Calculated properties

Crystal; Symmetry; Functional; Magnetic moment per atom [μB per atom]
NiMo2O7; P-1; HSE06 hybrid DFT; 0.00
rhombohedral Pt4Hf3; R-3, no. 148; r2SCAN meta-GGA; 0.00
trigonal InSc8Se6S6; P-3m1, no. 164; r2SCAN meta-GGA; 0.00
Rb2O2; P-62m; r2SCAN meta-GGA; 0.00